First-principles data

With r2SCANh, we obtain for HInO in P1̄ a theoretical smallest direct gap of 1.766 eV.
Calculations on MgZn3SeTe3 in P3m1 (on the lattice of MgCd3SeTe3) with M06-SX yield a theoretical smallest direct gap of 1.260 eV and a hole mass (harmonic mean over directions) of 0.281 m_e.
Calculations on CaSnC2O6 in R-3 (+3% biaxial strain in the (0001) plane, other dimensions held) with GW (G0W0@HSE06) yield a theoretical smallest direct gap of 6.154 eV.
Calculations on MgMo5S8 in F-43m (on the lattice of MgMo5Se8) with DFT (r2SCAN) yield a theoretical smallest direct gap of 0.201 eV.
With DFT (PBEsol), we obtain for Cs₃H₃MoO₃ in R3 (+2% strain along [11̄00], no Poisson relaxation) a theoretical smallest direct gap of 2.856 eV.
With mBEEF, we obtain for Ca₂O₂Se₂Zr in I4/mmm a theoretical smallest direct gap of 2.602 eV.
Calculations on Cs3Ag2I in P4/mmm (+3% uniaxial strain along [100]) with DFT (PBEsol) (remark: doubtful: the gap is so narrow that the bands may be crossed or inverted) yield a theoretical smallest direct gap of 0.817 eV.
With HSE06+D3(BJ), we obtain for GaAlSe3 in Cmc21 (-1.2% biaxial strain in the (010) plane) a theoretical smallest direct gap of 2.891 eV.